First-principles data

crystal & system & theory & remark & ¹⁷O quadrupole coupling constant (C_Q) [MHz] \\
\hline
a-InGaZnO4 (low density, 5.24 g/cc) & O atom (bonded to 3 Ga at 1.85 to 1.91 Å), defect-free, melt-quenched sample 7 & LAK on r2SCAN geometries & such values missed their lab check; a learned potential made the glass & 5.95 \\